Calculated properties

Q: What does r2SCAN+U ΔSCF (by force constants at a structure that a learned potential relaxed and DFT didn't) give for NaLi3I4 (Pm-3m)?
A: The luminescence bandwidth of divalent europium at 300 K is 117 meV.

Task: estimate the a calculation of Eu²⁺'s light (r2SCAN+U ΔSCF and a learned potential's force constants) result for KCaP (Pnma).
Answer: luminescence bandwidth of divalent europium at 300 K 225 meV

Q: What does a calculation of Eu²⁺'s light (r2SCAN+U ΔSCF and a learned potential's force constants) give for B2 KBr?
A: The luminescence bandwidth of divalent europium at 300 K is 132 meV.

Q: What does a calculation of Eu²⁺'s light (r2SCAN+U ΔSCF and a learned potential's force constants) give for cubic perovskite LiBaF3?
A: The luminescence bandwidth of divalent europium at 300 K is 180 meV.